With HSE06, we obtain for DySi3O (space group #164) (temperature: 300) a HSE06 BTE lattice thermal conductivity κL in the best-conducting direction at room temperature of 23.52 W/(m K), an average isotopically pure lattice thermal conductivity at room temperature (BTE, HSE06) of 17.87 W/(m K), a proportion of heat-carrying phonon scattering due to 4-phonon interactions at room temperature (Peierls-Boltzmann equation, HSE06 hybrid functional) of 4.7 %, a phonon mean free path at which the normalized cumulative κL reaches 0.5 (BTE with HSE06, T = 300 K) of 42.4 nm, a κ_lat (a axis, 300 K, HSE06 BTE) of 23.52 W/(m K) and a bb component of the lattice thermal conductivity tensor at room temperature (BTE with HSE06 force constants) of 23.52 W/(m K).
Calculations on AlSiCN (space group P3m1) (temperature: 300) with HSE06 yield a HSE06 BTE lattice thermal conductivity κL in the best-conducting direction at room temperature of 340.46 W/(m K), an average isotopically pure lattice thermal conductivity at room temperature (BTE, HSE06) of 316.24 W/(m K), a proportion of heat-carrying phonon scattering due to 4-phonon interactions at room temperature (Peierls-Boltzmann equation, HSE06 hybrid functional) of 1.6 %, a phonon mean free path at which the normalized cumulative κL reaches 0.5 (BTE with HSE06, T = 300 K) of 452.1 nm, a κ_lat (a axis, 300 K, HSE06 BTE) of 340.46 W/(m K) and a bb component of the lattice thermal conductivity tensor at room temperature (BTE with HSE06 force constants) of 340.46 W/(m K).
Calculations on sodium gold oxide (NaAuO2) (space group #63) with HSE06 yield a HSE06 BTE lattice thermal conductivity κL in the best-conducting direction at room temperature of 34.48 W/(m K).
Calculations on Co3Ga3O8 (space group R-3m) (temperature: 300) with HSE06 (remark: without scattering by spins) yield a HSE06 BTE lattice thermal conductivity κL in the best-conducting direction at room temperature of 30.23 W/(m K), an average isotopically pure lattice thermal conductivity at room temperature (BTE, HSE06) of 29.31 W/(m K), a κ_lat (a axis, 300 K, HSE06 BTE) of 28.58 W/(m K), a bb component of the lattice thermal conductivity tensor at room temperature (BTE with HSE06 force constants) of 28.58 W/(m K) and a lattice thermal conductivity along the c axis at room temperature (BTE, HSE06) of 30.23 W/(m K).